Simulation summary

compound & space group & system & functional & remark & result \\
\hline
amorphous In-Ga-Zn oxide (In:Ga:Zn = 1:4:1) & - & O atom (neighbours Ga at 1.91 Å (which has 5 O), Zn at 2.12 Å (4 O), In at 2.12 Å (5 O), In at 2.37 Å (6 O); 2.41 Å from the defect) at an O vacancy (charge +2; the missing O was bonded to 2 Ga and 1 Zn; nearest metals Ga at 1.9 Å, Zn at 2.1 Å, Ga at 2.6 Å, Ga at 3.4 Å and Ga at 3.4 Å) & LAK with a full core hole on r2SCAN geometries & such values missed their lab check; a learned potential made the glass; includes a lasting rearrangement of the glass & shift of the onset of the O K-edge absorption (relative to the same atom without the defect) 0.26 eV; shift of the centroid of the O K-edge absorption (relative to the same atom without the defect) -0.07 eV \\
the reaction HCOOH* → HCO* + OH* on Mo(110) precovered with 1.1 PhMe per nm² & - & 1.75 nm² cell & r2SCAN+rVV10//rev-vdW-DF2 & the same calculation in rev-vdW-DF2 missed its lab check on clean surfaces' barriers; the clean surface's cell may differ in width & energy of the transition state less that on the clean surface, both relative to the gas 0.05 eV \\
α-aluminium oxide & - & point defect $\mathrm{Sn_{Al}}$, spin state with total moment 0 μB for defect charge +1 and 1 μB for defect charge 0 & HISS & one charge is never the lowest (negative U) & mass-weighted displacement ΔQ between the charge states (+1/0) 2.55 amu^½ Å; largest displacement of an atom between the charge states (+1/0) 0.19 Å \\
amorphous Ga-Zn oxide (Ga:Zn = 1:2) & - & O atom (bonded to 1 Ga and 2 Zn at 1.80 to 1.95 Å), defect-free, quenched sample 6 & r2SCAN with semicore states & such values missed their lab check; a learned potential made the glass & quadrupole coupling C_Q of ¹⁷O 4.07 MHz \\
equiatomic cobalt-iron (CoFe) & Pm-3m, #221 & stretched along [100], otherwise unconstrained & PBEsol & - & transverse strain (along [010], at 12.5% tensile strain) -5.0 %; transverse strain (along [010], at 13.1% tensile strain) -5.3 %; transverse strain (along [010], at 13.8% tensile strain) -5.6 %; transverse strain (along [010], at 15% tensile strain) -6.3 % \\
H_i close to the Si(001)–Si$_2$N$_2$O boundary & - & E$_F$ at the VBM of Si, vs. H$_2$ molecules, 1.0 Å into the Si from interface 1, bonded to 1 Si (charge +1) and 1 Si (charge -1) & r2SCAN & one site in one model; not checked against measurements & formation energy (charge 0) 1.20 eV \\
reaction SiH3N(CH3)2* → N(CH3)2* + SiH3* on Ni-terminated δ-Ni2Si(100) (axes b < a < c) precovered with 22.9 Ni per nm² & - & in-plane cell area 1.05 nm² & optB88-vdW//rev-vdW-DF2 & the same calculation in rev-vdW-DF2 missed its lab check on clean surfaces' barriers & energy of the transition state relative to the gas-phase reactant -0.73 eV; energy of the transition state less that on the clean surface, both relative to the gas 0.54 eV \\
reaction IrO(EtCp)* → Ir(EtCp)* + O* on Ir(100) & - & - & harmonic transition-state theory on rev-vdW-DF2 & this method missed its lab check on barriers; an adsorbate's ring lies on the surface, and has nearly left its metal & log10 of the forward rate constant in s⁻¹ (200 °C) 6.7; log10 of the forward rate constant in s⁻¹ (300 °C) 7.7; log10 of the forward rate constant in s⁻¹ (400 °C) 8.4 \\
one Cs atom on free-standing monolayer 1T-PtS2 with one S vacancy in the upper face & - & - & r2SCAN+rVV10 & this method missed its lab check & energy relative to an adatom on the pristine sheet (at its deepest site) -1.03 eV; energy relative to an adatom on the pristine sheet (at the transition state for passing through) 5.62 eV \\
hydroxyl-covered monoclinic HfO$_2$(-111) with OH densities of 2.3 nm⁻² (terminal) and 2.3 nm⁻² (bridging) & - & N atom (in C10H24N3W; bonded to C and W, and to Hf of the surface) of the adsorbed product of the step O-H* + W(NtBu)2(NMe2)2 → O-W(NtBu)2(NMe2)* + HNMe2, areal coverage of 0.76 per square nanometer & r2SCAN+rVV10 & the product may have lower forms & bond length N-C 1.50 Å; bond length N-W 1.89 Å; bond length N-Hf (to the surface) 2.29 Å; height above the adsorbate-free surface's top heavy atom 0.7 Å \\
bare Pt(111) & - & ordered monolayer of the phosphonic acid C6H7O3P (R-PO(OH)2 → RPO3* + H2, R = phenyl) & optB88-vdW on rev-vdW-DF2 geometries & this kind of calculation missed its lab check & packing density with the lowest energy per molecule (out of 3.75, 4.28 and 5) 5.00 molecules/nm² \\
Zn4SeS3 & P-43m & As on Zn's site, an ordered alloy & r2SCAN & - & distance from the As atom to its nearest neighbour, S (charge -1) 2.51 Å; displacement of the As atom from the lattice site (charge -1) 0.80 Å \\